First-principles data

1. hexagonal Co2Al5 in #194: HISS DOS within ~0.4 eV of EF 0.126 states/eV per atom
2. trigonal TiTa3Nb2C3 in #156, neutral Ti vacancy, 36-atom supercell: DFT (r2SCAN) DOS within ~0.4 eV of EF 0.430 states/eV per atom
3. orthorhombic Sr5Pd2Ag in #69: r2SCAN+D3(BJ)-ATM DOS within ~0.4 eV of EF 0.580 states/eV per atom
4. hexagonal BaCuSn in #194, neutral Sn self-interstitial, 24-atom supercell: hybrid DFT (HSE06) (remark: doubtful: a label or description may not fit the structure that was computed) DOS within ~0.4 eV of EF 0.381 states/eV per atom
5. tetragonal Y7TaIr6Au2 in #139, intermediate pair configuration: MS-PBEl DOS within ~0.4 eV of EF 0.579 states/eV per atom
6. tetragonal NbMo5Pt2 in #115: rev-vdW-DF2 DOS within ~0.4 eV of EF 1.060 states/eV per atom
7. Fe4CoPt3 in C2/m, Cu substituting for Pt (next to 4 Co and 8 Fe), 1 in 12: r2SCAN+rVV10 (remark: doubtful: the cells may differ in a second way, such as a distortion that only some of them made, so their differences needn't come from the stated change) DOS within ~0.4 eV of EF 0.581 states/eV per atom, DOS spin polarization near EF -56.37 %, total spin magnetic moment of the cell 60.68 Bohr magnetons, maximum local spin moment 3.273 Bohr magnetons
8. trigonal WTi2C2Si in #156, Zr-for-Ti substitution (site 3 of 4), 1 in every 16 substituted: DFT (r2SCAN) (remark: doubtful: the cells may differ in a second way, such as a distortion that only some of them made, so their differences needn't come from the stated change) DOS within ~0.4 eV of EF 0.362 states/eV per atom
9. monoclinic Sc2Zr3C4 in #12: AM05 DOS within ~0.4 eV of EF 0.401 states/eV per atom
10. Cr3Si-type Nb3Rh: BEEF-vdW DOS within ~0.4 eV of EF 0.963 states/eV per atom
11. Li3Ag6Au2 in C2/m: OFR2 DOS within ~0.4 eV of EF 0.267 states/eV per atom
12. tetragonal CaZrIr4Si4 in #123, Pd-for-Ir substitution, 1 in every 12 substituted: rev-vdW-DF2 DOS within ~0.4 eV of EF 0.331 states/eV per atom
13. HfRh2Al5 in I4/mmm, neutral Al interstitial, 40-atom cell: LAK DOS within ~0.4 eV of EF 0.302 states/eV per atom
14. rhombohedral Ca3MgPd8 in #160, Cd-for-Ca substitution (next to 3 Ca, 1 Mg and 12 Pd), 1 in every 12 substituted: HISS (remark: doubtful) DOS within ~0.4 eV of EF 0.356 states/eV per atom
15. trigonal Ti2TaW2N5 in #156, neutral W vacancy (site 2 of 2), 40-atom supercell: r2SCAN+SOC DOS within ~0.4 eV of EF 0.417 states/eV per atom
16. cubic Mn7Fe in #225: BLYP DOS within ~0.4 eV of EF 1.528 states/eV per atom, maximum local spin moment 0.001 Bohr magnetons
17. trigonal La2Cu6P3 in #157: hybrid DFT (HSE06) DOS within ~0.4 eV of EF 0.346 states/eV per atom
18. hexagonal Sc4ZnC2Bi in #187, W-for-Sc substitution (site 2 of 2), 1 in every 16 substituted: MVS DOS within ~0.4 eV of EF 0.487 states/eV per atom
19. orthorhombic Co5GaBC in #44: hybrid DFT (HSE06) (remark: doubtful: it relaxed to a cell whose proportions differ from the given one's by over 8%) DOS within ~0.4 eV of EF 0.175 states/eV per atom, DOS spin polarization near EF 27.30 %, maximum local spin moment 2.103 Bohr magnetons, energy of mixing ΔE_mix (reference states: Co5GaB2 and Co5GaC2, both in space group Immm) 1.949 meV/atom
20. monoclinic tungsten diarsenide in #12, Au-for-W substitution, 1 in every 12 substituted: rev-vdW-DF2 DOS within ~0.4 eV of EF 0.436 states/eV per atom
21. ZnCu3Sn3SiP8 in C2: DFT (PBEsol) DOS within ~0.4 eV of EF 0.414 states/eV per atom, energy of mixing ΔE_mix (reference states: Zn4Sn3SiP8 and Cu4Sn3SiP8, both in space group C2) 10.77 meV/atom
22. rhombohedral TaBi6O12 in #148: WC (remark: doubtful: a reported test of magnetic order or of stability may not show what is said of it) DOS within ~0.4 eV of EF 0.416 states/eV per atom
23. orthorhombic BaPd4B in #62, neutral B vacancy, 24-atom supercell: hybrid DFT (HSE06) DOS within ~0.4 eV of EF 0.215 states/eV per atom
24. monoclinic MnAu6Cd2 in #12: hybrid DFT (HSE06) (remark: not the ground state) DOS within ~0.4 eV of EF 0.237 states/eV per atom, DOS spin polarization near EF -0.29 %, maximum local spin moment 4.578 Bohr magnetons